Computed values

## Al3Cu4Ir3 (P2/m, No. 10)
PBEsol results
E_f: -0.2 eV/atom